## AlH(CH3)* → AlH* + CH3* on Al/Rh-terminated RhAl(110)
RPBE//rev-vdW-DF2 results
remark: a bond is so stretched that an adsorbate may be little more than its pieces; the barrier may be far too high, as the path may not begin at the reactant's lowest pose
forward barrier Ea,fwd, referenced to the adsorbed reactant: 1.55 eV

## amorphous In-Zn oxide (In:Zn = 5:1), In atom (bonded to 4 O at 2.07 to 2.13 Å), defect-free, quenched sample 2
r²SCAN with semicore states results
remark: such values missed their lab check, which had only other elements; a learned potential made the glass
quadrupole coupling constant C_Q of ¹¹⁵In: 133 MHz

## a-SiO2 with a surface OH coverage of 4.1 per nm², reaction O-H* + HfCl4 → O-HfCl3* + HCl at a full inhibitor layer of (3-aminopropyl)triethoxysilane (bound by APTES + H* → SiC7H18NO2* + C2H6O; 1.4 per nm²), less one molecule per cell,, A = 1.45 nm², P = 10 Pa
transition-state theory on rev-vdW-DF2//r²SCAN+rVV10 results
remark: not checked against measurements; one patch of a glass that a learned potential made; the slab has a lower form; with estimated vibrations
log10 of the net rate per site in s⁻¹ at 150 °C, ignoring competing reactions: 3.8
log10 of the net rate per site in s⁻¹ at 250 °C, ignoring competing reactions: 4.1
log10 of the net rate per site in s⁻¹ at 350 °C, ignoring competing reactions: 4.1

## gas-phase reaction SiF3(Me-amd) → SiF3 + Me-amd, Me-amd: N,N'-dimethylacetamidinato
a collision-limit estimate on ωB97M-V//PBE0-D3(BJ) results
remark: not checked against measurements
log10 of the upper-bound first-order rate constant (s⁻¹) in the high-pressure limit at 200 °C: -31.4
log10 of the upper-bound first-order rate constant (s⁻¹) in the high-pressure limit at 300 °C: -22.5
log10 of the upper-bound first-order rate constant (s⁻¹) in the high-pressure limit at 400 °C: -16.2

## aqueous conversion of [In(C2H8N2)(OH)(H2O)3]²⁺ (octahedral, singlet, ligand bound by 2 amine N) to [In(C2H8N2)(OH)(H2O)2]²⁺ (trigonal bipyramidal, singlet, ligand bound by 2 amine N), balanced by liquid water; ligand, in any protonation state: ethylenediamine
PBE0-D3(BJ)/SMD//B3LYP-D4 with no outer waters results
remark: not checked against measurements
standard free energy change ΔG° at 25 °C: 16.4 kJ/mol

## amorphous indium-gallium oxide (3:1 In:Ga), In atom (neighbours O at 2.11, 2.14, 2.15, 2.21, 2.34 and 2.40 Å; nearest metal In at 3.24 Å; 2.05 Å from the defect) at an O vacancy (charge +2; the missing O was bonded to 2 In and 1 Ga; nearest metals In at 2.1 Å, Ga at 2.4 Å, In at 2.8 Å, In at 3.1 Å and In at 3.5 Å)
HSE06 ΔSCF on r²SCAN geometries results
remark: not checked against measurements; a learned potential made the glass; includes a lasting rearrangement of the glass; without the cell's charged background, about 0.2 eV higher per unit of positive charge
In 3d BE shift vs. mean In BE of the defect-free film: 0.39 eV

## amorphous Al2O3 on monolayer MoS2, model's 6 O atoms bonded to two Al in the amorphous Al2O3 in a stack
PBEsol on HSE06+D3(BJ) geometries results
remark: atoms' shifts narrowly missed their lab check; one small model of the interface
mean initial-state O 1s binding energy shift relative to the average in the amorphous Al2O3 interior: -0.95 eV
minimum O 1s binding-energy shift in the initial-state approximation, referenced to the mean line inside the amorphous Al2O3 layer: -1.30 eV
maximum O 1s binding-energy shift in the initial-state approximation, referenced to the mean in the amorphous Al2O3 interior: -0.56 eV

## AlN(10-10) (initially clean) + 4.3 HF(ads) per nm², reaction HF(g) → HF(surface, split or whole), simulation cell with a 0.93 nm² cross-section parallel to the surface
(RPA+rSE)@PBEsol//r²SCAN+rVV10 results
remark: not checked against measurements
integral reaction energy at this coverage, averaged from zero coverage: -3.68 eV

## the reaction H2* → 2 H* on Ir(111) precovered with 16.5 Si per nm², 1.03 nm² cell
optB88-vdW//rev-vdW-DF2 results
remark: not checked against measurements; the surface itself rearranges; the layer has a lower arrangement that the search missed; the layer is metastable
ΔE of reaction with adsorbates at infinite separation: -1.06 eV

## a-Al2O3 with a surface OH coverage of 7.2 per nm², reaction MoCl5 → MoCl4* + Cl* at a full inhibitor layer of butylsilane (bound by SiH3(nBu) + H* → SiC4H11* + H2; 2.7 per nm²), less one molecule per cell,, A = 1.11 nm², P = 10 Pa
transition-state theory on optB88-vdW//r²SCAN+rVV10 results
remark: not checked against measurements; from a constrained structure, not a true saddle; one patch of a glass that a learned potential made; the constraint may raise the top; the slab has a lower form; with estimated vibrations
log10 of the first-order rate constant for reaction of the adsorbed species, in s⁻¹, at 400 °C: 8.6

## the reaction 3 MoF6(g) + 7 SiH3CH3(g) → Mo3Si(s) + 6 SiF3CH3(g) + 10 H2(g) + CH4(g)
ωB97M(2) with measured sublimation enthalpies and rev-vdW-DF2's formation energy of the solid results
remark: the same calculation in ωB97M-V missed its lab check
reaction enthalpy ΔH at T = 298 K: -27.73 eV

## gaseous WClBr3⁻, quartet, anion of: tribromochlorotungsten
B2GP-PLYP-D3(BJ)//ωB97X-D3(BJ) results
remark: the doublet is spin-contaminated, so the true gap may differ much
electronic energy difference E(doublet) − E(quartet): 0.36 eV